Simulation summary

Crystal, Space group, Functional, Remark, Energy relative to the composition-weighted average of SrTaNO2 and BaTaNO2 in their I4/mcm forms [meV/atom]
BaSrTa2N2O4, I-42m, DFT-PBEsol, doubtful: the cell and its end members may not have kept one structure, 14.97